Compound	Symmetry	Functional	Formation energy [eV per atom]
Mg2SeS	P-6m2	r2SCAN	-1.53
Hf5In2B8	R-3m	r2SCAN	-0.88
B2TeO6	R-3	r2SCAN	-1.79
CdAl2Te4	I-42m	r2SCAN	-0.57
TlLa3O6	R-3	HSEsol	-2.85
PdInSe2	R-3m	r2SCAN	-0.42
YHf2ZrN4	R-3m	r2SCAN	-1.95
SnGe2O6	C2/c	r2SCAN	-1.76
Pd7B4	C2/c	r2SCAN	-0.19
PbGe7Si8S32	P-4	r2SCANh	-0.56
Sr8Ca8Y7Ru8AsO48	P1	r2SCAN	-2.63
CdAlBS4	I-4	r2SCAN+rVV10	-0.84